- OH-terminated m-HfO$_{2}$(001) (7.6 bridging OH nm⁻²), surface Hf atom (bonded to 6 O, and to F of the adsorbate; 1.0 Å below the adsorbate-free surface's top heavy atom) beside reacted ClF3 (split into ClF2 (on Hf and O) and F (on Hf)), coverage 0.95 × 10¹⁴ cm⁻²: r2SCAN on r2SCAN+rVV10 geometries (remark: other products may be lower) Bader charge on Hf in the ground state 2.68 e, Bader charge of Hf with the core hole (hole charge included) 2.86 e